Task: estimate the r2SCAN+rVV10 result for monoclinic CaIn2I4 (space group C2/m).
Answer: hole effective mass at 11° from the normal to the bc plane 1.3 m0, mh at 11° to [001] 1.8 m0 and hole mass along the b-axis 1.9 m0

Q: What does r²SCAN give for monoclinic FrIn5S8 (space group C2/m)?
A: The mh* at 15° from [10−1] is 0.94 m0, the hole mass along the b-axis is 1.6 m0 and the mh* at 24° from [101] is 2.9 m0.